{"compound": "4H-silicon carbide", "system": "substitutional Mg on the Si site complexed with substitutional Ga on the Si site, most stable geometry for each charge state", "method": "HSE06 hybrid DFT", "remark": "the spin is unsure; not checked against measurements", "formation energy relative to the unstrained crystal at -1.5% hydrostatic volume strain, charge -1, Fermi energy at the valence band edge [meV]": 262, "formation energy relative to the unstrained crystal at +1.5% hydrostatic volume strain, charge -1, Fermi energy at the valence band edge [meV]": -260, "formation energy at -2% (001) biaxial strain relative to the unstrained crystal, charge state -1, Fermi level at the valence band maximum [meV]": 495, "formation energy at +2% (001) biaxial strain relative to the unstrained crystal, charge state -1, Fermi level at the valence band maximum [meV]": -768, "formation energy at -1% strain under [100] uniaxial stress relative to the unstrained crystal, charge state -1, energetically most favourable orientation, Fermi level at the valence band maximum [meV]": 36, "formation energy at +1% strain under [100] uniaxial stress relative to the unstrained crystal, charge state -1, energetically most favourable orientation, Fermi level at the valence band maximum [meV]": -180}
{"compound": "α-Al2O3", "space_group": "R-3c", "system": "C on Al's site next to Ge on Al's site, in its lowest form at each charge", "method": "HSE06 hybrid DFT", "remark": "not checked against measurements", "ΔEf (q = 0) at a hydrostatic volume change ΔV/V0 = -1.5% [meV]": 29, "ΔEf (q = 0) at a hydrostatic volume change ΔV/V0 = +1.5% [meV]": -37, "formation enthalpy change of the defect in charge state 0 with -2% equibiaxial strain in the (001) plane [meV]": -83, "formation enthalpy change of the defect in charge state 0 with +2% equibiaxial strain in the (001) plane [meV]": 34, "strain-induced shift in formation energy for charge state q = 0, uniaxial stress along [100], ε = -1% [meV]": -13, "strain-induced shift in formation energy for charge state q = 0, uniaxial stress along [100], ε = +1% [meV]": 7}
{"compound": "monoclinic HfO2", "space_group": "P21/c", "system": "Mg on Hf's site next to Ta on Hf's site, in its lowest form at each charge", "method": "HSE06 hybrid DFT", "remark": "the supercell may bias an open shell's anisotropy; not checked against measurements", "formation energy relative to the unstrained crystal at -1.5% hydrostatic volume strain, charge -2, Fermi energy at the valence band edge [meV]": 14, "formation energy relative to the unstrained crystal at +1.5% hydrostatic volume strain, charge -2, Fermi energy at the valence band edge [meV]": 17, "formation energy at -2% (001) biaxial strain relative to the unstrained crystal, charge state -2, Fermi level at the valence band maximum [meV]": 50, "formation energy at +2% (001) biaxial strain relative to the unstrained crystal, charge state -2, Fermi level at the valence band maximum [meV]": -46, "ΔE^f (q = -2, EF = Ev, σ ∥ [100], ε = -1%) [meV]": 78, "ΔE^f (q = -2, EF = Ev, σ ∥ [100], ε = +1%) [meV]": -77}
{"compound": "gallium arsenide", "system": "substitutional Si on the Ga site complexed with substitutional Cu on the Ga site, most stable geometry for each charge state", "method": "HSE06 hybrid DFT", "formation energy relative to the unstrained crystal at -1.5% hydrostatic volume strain, charge -1, Fermi energy at the valence band edge [meV]": -59, "formation energy relative to the unstrained crystal at +1.5% hydrostatic volume strain, charge -1, Fermi energy at the valence band edge [meV]": 54, "change in defect formation energy at -2% biaxial strain in the (001) plane, most favorable orientation, charge state -1, Fermi level at the VBM [meV]": -184, "change in defect formation energy at +2% biaxial strain in the (001) plane, most favorable orientation, charge state -1, Fermi level at the VBM [meV]": -70, "formation energy at -1% strain under [110] uniaxial stress relative to the unstrained crystal, charge state -1, energetically most favourable orientation, Fermi level at the valence band maximum [meV]": -83, "formation energy at +1% strain under [110] uniaxial stress relative to the unstrained crystal, charge state -1, energetically most favourable orientation, Fermi level at the valence band maximum [meV]": -16}